Sc5Rh [C2/m] was studied in PET-MAD-S 1.6 (machine-learned potential) (remark: without LO-TO splitting), where its top optical phonon equals 247 cm⁻¹.
trigonal Mo3ZrS5Te3 [P3m1, #156] was studied in r2SCAN+D3(BJ) (remark: without LO-TO splitting), where its top optical phonon equals 438 cm⁻¹.
Within PBEsol, rhombohedral ZrSiC2 [R3m, #160] (remark: without LO-TO splitting) is found to have a top optical phonon of 764 cm⁻¹.
Within r2SCAN, rhombohedral Zn3MgS2Te2 [R3m, #160] (remark: without LO-TO splitting) is found to have a top optical phonon of 331 cm⁻¹.
Within PBEsol, rhombohedral Co3Mg2As [R-3m, #166] (remark: without LO-TO splitting) is found to have a top optical phonon of 362 cm⁻¹.
Within LDA, cubic SnAg7 [Fm-3m, #225] (remark: without LO-TO splitting) is found to have a top optical phonon of 179 cm⁻¹.
Within PBEsol, tetragonal NbTa2 [I4/mmm, #139] (remark: without LO-TO splitting) is found to have a top optical phonon of 180 cm⁻¹.
trigonal CuLaMgP2 [P3m1, #156] was studied in PET-MAD-S 1.6 (machine-learned potential) (remark: without LO-TO splitting), where its top optical phonon equals 359 cm⁻¹.
Within PBEsol, trigonal CrInCaF6 [P312, #149] (remark: without LO-TO splitting) is found to have a top optical phonon of 495 cm⁻¹.
Within PBEsol, cubic Cu2LaMg [Fm-3m, #225] (+3.6% biaxial strain parallel to (111), zero out-of-plane strain) (remark: without LO-TO splitting) is found to have a top optical phonon of 217 cm⁻¹.
hexagonal Pd5Ru [P-62m, #189] was studied in SevenNet-0 (machine-learned potential) (remark: without LO-TO splitting), where its top optical phonon equals 184 cm⁻¹.
Within rVV10, hexagonal ScCsS2 [P63/mmc, #194] (-4.5% axial strain in the [1-100] direction) (remark: without LO-TO splitting) is found to have a top optical phonon of 361 cm⁻¹.